Calculated properties

* Si dangling bond back-bonded to three O atoms near the interface of SiO2 on the polar (0001) and (000-1) faces of 4H-SiC, 4.6 Å into the amorphous SiO2 from interface 1, the Si face, (0001), of 4H-SiC against SiO2, total charge 0, reaction: Si• + NH3 → Si-NH2 + H: r²SCAN (remark: one path at one site in one model; the bonds that change differ from those named; not checked against measurements) reverse barrier 0.43 eV
* bare amorphous InGaZnO4, etch step *GaF2 + HF(g) → *GaF2-F + H (on 1 O) (HF splitting its H-F bond; once the site has reacted with 2 HF), 1.16 nm² cell: r2SCAN+rVV10 (remark: not checked against measurements; a lower path may exist; a surface atom is also pulled from its site; one patch of a glass that a learned potential made; other bonds change too; the product isn't quite the equation's) reverse barrier 0.50 eV
* α-cristobalite SiO2(101) surface with a single-silanol density of 4.9 nm⁻², reaction O-H* + SiMe2(NMe2)2 → O-SiMe2(NMe2)* + HNMe2 (first ligand exchange), in-plane supercell area 1.63 nm²: RPBE//r2SCAN+rVV10 (remark: r2SCAN+rVV10 missed its lab check on barriers; a higher saddle may lie on the way; the by-product is still bonded) reverse barrier (from the adsorbed products) -0.07 eV
* a Si dangling bond (backed by three O) near the interface of SiO2 on Si0.75Ge0.25(001) strained to Si, 3.6 Å into the amorphous SiO2 from interface 2, total charge 0, reaction: Si-F + H2O → Si-OH + HF: r²SCAN (remark: one path at one site in one model; the products have a lower arrangement; not checked against measurements) reverse barrier 0.65 eV, reaction energy (final less initial state) 0.63 eV
* Ga3≡N• dangling bond near the Si3N4/GaN(1-100) interface, 1.0 Å into the GaN from interface 2, total charge 0, reaction: N• + H2 → N-H + H: HISS (remark: one path at one site in one model; a doubtful saddle; no saddle lies above both ends; more than one step, with one saddle converged; not checked against measurements) reverse barrier 1.14 eV
* Ge•(O₂Ge) dangling bond near the Ge(001)/GeO2 boundary in interface model 2, 1.1 Å into the amorphous GeO2 from interface 1, total charge 0, reaction: Ge• + H2 → Ge-H + H: r²SCAN (remark: one path at one site in one model; the products have a lower arrangement; not checked against measurements) reverse barrier 0.04 eV, reaction energy (final less initial state) 1.29 eV
* otherwise unpassivated AlN(10-10) surface, reaction In(CH3)3(g) + NH2* → NH(In(CH3)2)* + CH4(g) (exchange with a surface group; the two bonds swap partners) at a surface Al atom, co-adsorbed H on an adjacent N, slab supercell with 1.23 nm² surface area per side: rev-vdW-DF2//r2SCAN+rVV10 (remark: not checked against measurements; other bonds change too; the reference surface relaxed to a lower form; the surface rearranged as it relaxed) reverse barrier (from the adsorbed products) 1.30 eV
* pristine (101) facet of anatase TiO2, etch step *TiCl3 + HCl(g) → *TiCl3-Cl + H (on 1 O) (HCl splitting its H-Cl bond; once the site has reacted with 3 HCl), 1.16 nm² slab cell: ωB97M-V//r2SCAN+rVV10 (remark: not checked against measurements; a higher saddle may lie on the way; a lower path may exist; other bonds change too; the product isn't quite the equation's; the saddle covers only a later part of the step; the saddle covers only part of the step; the saddle may be that of another motion) reverse barrier 0.59 eV
* H-terminated Si(110) (one H per surface Si atom), etch step (*Si)SiF3 + HF(g) + HF(g) → *SiH + HF(g) + SiF4(g) (HF breaking the last Si-Si back bond, with a second HF as the proton's relay; once the site has reacted with 2 HF), A_cell = 1.25 nm²: HSE06-D3(BJ)//r2SCAN+rVV10 with a CCSD(T) cluster correction (remark: r2SCAN+rVV10 missed its lab check on barriers; may include the relief of strain in an etched pit) reverse barrier (from an intermediate) 4.75 eV
* Rh(111) bearing 6.0 terrace Cl per nm², etch step *RhCl + *Cl → RhCl2(g) (the Rh is an adatom, and takes Cl from the terrace), 0.99 nm² slab cell: r2SCAN+rVV10 (remark: not checked against measurements; another form of the site takes a further ligand with no barrier; its electronic state is in doubt; other bonds change too; r2SCAN+rVV10's magnetism here may be an artefact) reverse barrier (from the adsorbed products) 0.06 eV
* a Si dangling bond (backed by two Si and one O) near the interface of SiO2 on Si(001), 1.2 Å into the Si from interface 1, total charge 0, reaction: Si-H + H2O → Si-OH + H2: RPBE (remark: one path at one site in one model; the products have a lower arrangement; not checked against measurements) reverse barrier 1.01 eV, reaction energy (final less initial state) 0.49 eV
* hydroxylated m-HfO2(-111), OH_t = 2.3 nm⁻² and OH_br = 2.3 nm⁻² (t = terminal, br = bridging), reaction O-H* + SiMe2(NMe2)2 → O-SiMe2(NMe2)* + HNMe2 (first ligand exchange), in-plane supercell area 1.31 nm²: HSE06-D3(BJ)//r2SCAN+rVV10 (remark: r2SCAN+rVV10 missed its lab check on barriers; a higher saddle may lie on the way; a lower path may exist; other bonds change too; the barrier may be largely the molecule's release from another site) reverse barrier (from the adsorbed products) 1.42 eV
* a Si dangling bond (backed by three Si) near the interface of HfO2 on Si(001), 0.6 Å into the Si from interface 1, the upper (001) face of Si against HfO2, total charge +1, reaction: among the atoms of Si-H + H on an anion, a step that breaks Si-H and O-H and forms Si-H and O-H: r²SCAN (remark: one path at one site in one model; a more direct path may be much lower; the end is hardly a minimum; the end differs between HSE06 and r2SCAN; the same calculation in HSE06 missed its lab check) reverse barrier 0.02 eV
* O vacancy in the near-interface region of amorphous Al2O3 on (001)-oriented bixbyite In2O3, 7.3 Å into the bixbyite In2O3 from interface 1, total charge 0, reaction: the O vacancy + H2 → 2 H on its cations: r²SCAN (remark: one path at one site in one model; an end point may not be fully relaxed; may include a change elsewhere in the stack; not checked against measurements) reverse barrier 1.36 eV
* oxygen vacancy near the Al2O3/Ge(001) interface, 0.4 Å into the amorphous Al2O3 from interface 1, the upper (001) face of Ge against Al2O3, total charge +1, reaction: H in the O vacancy → the vacancy + H on a nearby anion: r²SCAN (remark: one path at one site in one model; an end point may not be fully relaxed; may include a change elsewhere in the stack; the products have a lower arrangement; not checked against measurements) reverse barrier 1.27 eV, reaction energy (final less initial state) 0.81 eV
* regular Si-O bond near the interface of HfO2/SiO2 on Si0.75Ge0.25(001) strained to Si, 0.5 Å into the amorphous SiO2 from interface 1, the upper (001) face of Si0.75Ge0.25 against SiO2, total charge 0, reaction: Si-O + NH3 → Si-NH2 + H-O: RPBE (remark: one path at one site in one model; the products have a lower arrangement; not checked against measurements) reverse barrier 0.23 eV, reaction energy (final less initial state) 3.12 eV